## fluorinated monoclinic HfO₂(1̄11) surface at a F coverage of 18.3 nm⁻², reaction Hf* + F* + Si(CH3)3(OCH3)(g) → Hf(OCH3)* + SiF(CH3)3(g) at a top Hf atom (originally bonded to already come out onto the surface, 6.3 Å from its site, and has 6 F), after surface restructuring, in a cell of 1.31 nm²
RPBE//r²SCAN+rVV10 results
remark: not checked against measurements; includes a rearrangement of the surface; the surface has many rebuilt forms, and lower ones may exist; the surface is metastable, as it has a lower form
ΔE_rxn for the ligand-uptake step: 0.82 eV

## surface-fluorinated α-Al₂O₃(0001), 10.2 F nm⁻², reaction AlBr2* + F* + SiBr4(g) → AlBr3* + SiFBr3(g) at a top Al atom (originally bonded to 3 F and 3 O), after surface restructuring, in a cell of 1.37 nm²
r²SCAN+rVV10 results
remark: not checked against measurements; a state may be metastable; the starting site has a lower form; the surface has many rebuilt forms, and lower ones may exist
ΔE_rxn for the ligand-uptake step: -0.07 eV

## amorphous AlF₃, reaction AlBr2* + F* + HBr(g) → AlBr3* + HF(g) at a top Al atom (originally bonded to 5 F), 1.39 nm² surface cell
RPBE//r²SCAN+rVV10 results
remark: not checked against measurements; a state may be metastable; one site of one small amorphous model
ΔE_rxn for the ligand-uptake step: 1.27 eV

## (100) face of β-ZrF₄, reaction Zr(CO)* + CO(g) → Zr(CO)2* at a top Zr atom (originally bonded to 6 F), 1.54 nm² surface cell
r²SCAN+rVV10 results
remark: not checked against measurements
ΔE_rxn for the ligand-uptake step: -0.39 eV

## (1̄11) face of β-ZrF₄, reaction Zr* + F* + Ga(NMe2)3(g) → Zr(NMe2)* + GaF(NMe2)2(g) at a top Zr atom (originally bonded to 6 F), 1.80 nm² surface cell
RPBE//r²SCAN+rVV10 results
remark: not checked against measurements
ΔE_rxn for the ligand-uptake step: 0.16 eV

## fluorinated hexagonal wurtzite (P6_3mc) ZnO(101̄0) with 11.9 F/nm², reaction Zn(PEt3)* + PEt3(g) → Zn(PEt3)2* at a top Zn atom (originally bonded to 4 F and 1 O), 1.34 nm² surface cell
rev-vdW-DF2//r²SCAN+rVV10 results
remark: not checked against measurements; a state may be metastable; crowded by its periodic images; the surface is metastable, as it has a lower form
ΔE_rxn for the ligand-uptake step: -1.43 eV

## adsorbate-free m-ZrO₂(1̄11), reaction Zr(CF3COO)* + CF3COOH(g) → Zr(CF3COO)2* + H* (on O) at a top Zr atom (originally bonded to 6 O), 1.33 nm² surface cell
ωB97M-V//r²SCAN+rVV10 results
remark: not checked against measurements; a state may be metastable
ΔE_rxn for the ligand-uptake step: -2.35 eV